interstitial hydrogen in amorphous InGaZnO4 quenched at 3 K/ps, 168-atom sample no. 3 by r2SCAN + transition-state theory (remark: a learned potential made the glass; the activation energy is too high, to judge by measurements) => Arrhenius E_a of defect diffusivity D, charge +1, 100–400 °C 1.03 eV, log10 D_0 (cm²/s), q = +1, 100–400 °C -2.2
V_O defect in amorphous In-Ga oxide, In/Ga = 1/2, 180-atom sample no. 4 by HSE06 (relaxed in HSE06) + transition-state theory with r2SCAN prefactors (remark: a learned potential made the glass; not checked against measurements; corrected for the glass's own relaxation) => Arrhenius E_a of defect diffusivity D, charge +2, 100–400 °C 1.20 eV, log10 D_0 (cm²/s), q = +2, 100–400 °C -1.6
V_O defect in amorphous Ga-Zn oxide, Ga/Zn = 1/2, 156-atom sample no. 3 by HSE06 + transition-state theory with r2SCAN prefactors (remark: a learned potential made the glass; not checked against measurements; corrected for the glass's own relaxation) => Arrhenius E_a of defect diffusivity D, charge +2, 100–400 °C 1.26 eV, log10 D_0 (cm²/s), q = +2, 100–400 °C -1.3
an O vacancy in amorphous In-Ga oxide (In:Ga = 1:1), mean over samples by HISS + transition-state theory with r2SCAN prefactors (remark: a learned potential made the glass; not checked against measurements) => Arrhenius E_a of defect diffusivity D, charge +2, 100–400 °C 1.60 eV
V_O in a-In-Ga-Zn-O (In:Ga:Zn = 1:4:1), 174-atom sample no. 1 by DD-PBE0 + transition-state theory with r2SCAN prefactors (remark: a learned potential made the glass; not checked against measurements; corrected for the glass's own relaxation; a lower path may be missing) => Arrhenius E_a of defect diffusivity D, charge +2, 100–400 °C 2.27 eV, log10 D_0 (cm²/s), q = +2, 100–400 °C -3.1
H_i in a-In-Zn-O (In:Zn = 1:3), 153-atom sample no. 5 by HISS + transition-state theory with r2SCAN prefactors (remark: a learned potential made the glass; the activation energy is too high, to judge by measurements) => Arrhenius E_a of defect diffusivity D, charge +1, 100–400 °C 1.33 eV, log10 D_0 (cm²/s), q = +1, 100–400 °C -1.6
an O vacancy in amorphous In-Zn oxide (In:Zn = 1:2), 156-atom sample no. 4 by HSE06 (relaxed in HSE06) + transition-state theory with r2SCAN prefactors (remark: a learned potential made the glass; not checked against measurements) => Arrhenius E_a of defect diffusivity D, charge +2, 100–400 °C 1.05 eV, log10 D_0 (cm²/s), q = +2, 100–400 °C -2.6
an O vacancy in amorphous In-Zn oxide (In:Zn = 1:1), 162-atom sample no. 6 by DD-PBE0 + transition-state theory with r2SCAN prefactors (remark: a learned potential made the glass; not checked against measurements) => Arrhenius E_a of defect diffusivity D, charge +2, 100–400 °C 1.18 eV, log10 D_0 (cm²/s), q = +2, 100–400 °C -2.6
V_O in a-In-Ga-Zn-O (In:Ga:Zn = 5:1:3), 168-atom sample no. 2 by HISS + transition-state theory with r2SCAN prefactors (remark: a learned potential made the glass; not checked against measurements; the highest saddle's energy is only estimated; corrected for the glass's own relaxation) => Arrhenius E_a of defect diffusivity D, charge +2, 100–400 °C 1.32 eV, log10 D_0 (cm²/s), q = +2, 100–400 °C -1.6
V_O defect in amorphous In-Zn oxide, In/Zn = 2/1, 168-atom sample no. 6 by DD-PBE0 + transition-state theory with r2SCAN prefactors (remark: a learned potential made the glass; not checked against measurements) => Arrhenius E_a of defect diffusivity D, charge +2, 100–400 °C 0.90 eV, log10 D_0 (cm²/s), q = +2, 100–400 °C -1.5
interstitial H in amorphous Ga-Zn oxide (Ga:Zn = 5:1), mean over samples by DD-PBE0 + transition-state theory with r2SCAN prefactors (remark: a learned potential made the glass; the activation energy is too high, to judge by measurements) => Arrhenius E_a of defect diffusivity D, charge +1, 100–400 °C 1.36 eV
a-In2O3 containing one V_O, 180-atom sample no. 5 by HISS + transition-state theory with r2SCAN prefactors (remark: a learned potential made the glass; not checked against measurements) => Arrhenius E_a of defect diffusivity D, charge +2, 100–400 °C 1.32 eV, log10 D_0 (cm²/s), q = +2, 100–400 °C -0.5
H interstitial in amorphous In-Ga-Zn-O (In:Ga:Zn = 3:2:1), mean over samples by DD-PBE0 + transition-state theory with r2SCAN prefactors (remark: a learned potential made the glass; the activation energy is too high, to judge by measurements) => Arrhenius E_a of defect diffusivity D, charge +1, 100–400 °C 1.19 eV
an O vacancy in amorphous In-Ga-Zn oxide (In:Ga:Zn = 5:1:6), 162-atom sample no. 1 by HISS + transition-state theory with r2SCAN prefactors (remark: a learned potential made the glass; not checked against measurements; the highest saddle's energy is only estimated) => Arrhenius E_a of defect diffusivity D, charge +2, 100–400 °C 1.32 eV, log10 D_0 (cm²/s), q = +2, 100–400 °C -1.1
H interstitial in amorphous In-Ga-Zn-O (In:Ga:Zn = 1:3:2), 168-atom sample no. 5 by r2SCAN + transition-state theory (remark: a learned potential made the glass; the activation energy is too high, to judge by measurements) => Arrhenius E_a of defect diffusivity D, charge +1, 100–400 °C 1.42 eV, log10 D_0 (cm²/s), q = +1, 100–400 °C -1.3
an O vacancy in amorphous In-Ga-Zn oxide (In:Ga:Zn = 2:1:2), 161-atom sample no. 6 by r2SCAN + transition-state theory (remark: a learned potential made the glass; not checked against measurements; corrected for the glass's own relaxation) => Arrhenius E_a of defect diffusivity D, charge +2, 100–400 °C 1.63 eV, log10 D_0 (cm²/s), q = +2, 100–400 °C -2.0
V_O in a-In-Ga-Zn-O (In:Ga:Zn = 1:3:6), 154-atom sample no. 3 by HISS + transition-state theory with r2SCAN prefactors (remark: a learned potential made the glass; not checked against measurements; the highest saddle's energy is only estimated) => Arrhenius E_a of defect diffusivity D, charge +2, 100–400 °C 1.60 eV, log10 D_0 (cm²/s), q = +2, 100–400 °C -1.5
V_O defect in amorphous Ga-Zn oxide, Ga/Zn = 1/5, 150-atom sample no. 7 by HISS + transition-state theory with r2SCAN prefactors (remark: a learned potential made the glass; not checked against measurements; corrected for the glass's own relaxation) => Arrhenius E_a of defect diffusivity D, charge +2, 100–400 °C 1.69 eV, log10 D_0 (cm²/s), q = +2, 100–400 °C -1.5
V_O in a-In-Ga-Zn-O (In:Ga:Zn = 10:1:1), mean over samples by HSE06 + transition-state theory with r2SCAN prefactors (remark: a learned potential made the glass; not checked against measurements) => Arrhenius E_a of defect diffusivity D, charge +2, 100–400 °C 1.26 eV
H_i in a-Ga-Zn-O (Ga:Zn = 1:1), 162-atom sample no. 8 by HSE06 (relaxed in HSE06) + transition-state theory with r2SCAN prefactors (remark: a learned potential made the glass; the activation energy is too high, to judge by measurements) => Arrhenius E_a of defect diffusivity D, charge +1, 100–400 °C 1.06 eV, log10 D_0 (cm²/s), q = +1, 100–400 °C -1.8
interstitial H in amorphous In-Ga-Zn oxide (In:Ga:Zn = 4:1:1), 174-atom sample no. 6 by HSE06 (relaxed in HSE06) + transition-state theory with r2SCAN prefactors (remark: a learned potential made the glass; the activation energy is too high, to judge by measurements) => Arrhenius E_a of defect diffusivity D, charge +1, 100–400 °C 1.60 eV, log10 D_0 (cm²/s), q = +1, 100–400 °C 0.0
H_i in a-In-Ga-O (In:Ga = 1:5), 180-atom sample no. 1 by HSE06 (relaxed in HSE06) + transition-state theory with r2SCAN prefactors (remark: a learned potential made the glass; the activation energy is too high, to judge by measurements) => Arrhenius E_a of defect diffusivity D, charge +1, 100–400 °C 1.42 eV, log10 D_0 (cm²/s), q = +1, 100–400 °C -1.3
V_O defect in amorphous In-Ga oxide, In/Ga = 2/1, 180-atom sample no. 6 by HSE06 (relaxed in HSE06) + transition-state theory with r2SCAN prefactors (remark: a learned potential made the glass; not checked against measurements; corrected for the glass's own relaxation) => Arrhenius E_a of defect diffusivity D, charge +2, 100–400 °C 1.59 eV, log10 D_0 (cm²/s), q = +2, 100–400 °C -1.2
interstitial H in amorphous In-Ga-Zn oxide (In:Ga:Zn = 1:1:2), 162-atom sample no. 4 by HISS + transition-state theory with r2SCAN prefactors (remark: a learned potential made the glass; the activation energy is too high, to judge by measurements) => Arrhenius E_a of defect diffusivity D, charge +1, 100–400 °C 1.56 eV, log10 D_0 (cm²/s), q = +1, 100–400 °C -1.4